Calculated properties

With DFT (LDA), we obtain for ordered Sn0.5Ge0.5 (space group P63/mmc) (6 GPa) a cell volume per atom of 21.1 Å³/atom.